Calculations on Cd at the Hf position in 1T-HfS<sub>2</sub> with DD-RSH-CAM (remark: not converged with the cell's size; a charge may not be stable) yield an emission linewidth at 300 K for electron capture by the -1 charge state of 0.29 eV. Calculations on Ir at the Ga position in 3C-GaP with HSE06 yield an emission FWHM at 300 K for hole capture in charge state -1 of 0.26 eV.